Computed values

| compound | case | theory | d_min(Mg-Al) at the Mg solute [Å] | d_min(Mg-Sc) at the Mg solute [Å] | Bader charge of solute Mg [e] | Voronoi volume of the Mg solute [Å³] |
|---|---|---|---|---|---|---|
| Sc-site Mg at the Σ11 (113) symmetric grain boundary ([1-10] tilt axis) of L12-type Al3Sc | most stable site, one solute atom per 1.11 nm² | r2SCAN | 2.82 | 2.88 | 1.50 | 18.1 |